Computed values

PdCs₂Br₃Cl (space group Amm2) / PBEsol (remark: doubtful) / conduction-band effective mass: 1.07 m0